{"compound": "Cd1 Mn1 Se1 Te1", "space_group": "R3m", "system": "(11-20) face, slab thickness = 6.5 Å", "method": "PBEsol", "remark": "not the ground state", "magnetic moment per atom [μB per atom]": 1.25}
{"compound": "Co1 Ge1 La1 Mn1", "space_group": "R3m", "method": "r2SCAN", "magnetic moment per atom [μB per atom]": 0.76}
{"compound": "Co1 Fe1", "system": "(001) slab, thickness ≈ 8 Å, indexed as {110} in the underlying cubic cell", "method": "PBEsol", "magnetic moment per atom [μB per atom]": 2.18}
{"compound": "Co1 Fe1 Si2", "space_group": "P2_1", "method": "PBE", "magnetic moment per atom [μB per atom]": 0.25}